amorphous InGaZnO4 cooled from the melt at 3 K/ps, Ga atom (bonded to 4 O at 1.81 to 1.93 Å), quenched, defect-free, sample ID 2; LAK on r2SCAN geometries (remark: such values missed their lab check; a learned potential made the glass); quadrupole coupling C_Q of ⁷¹Ga -16.6 MHz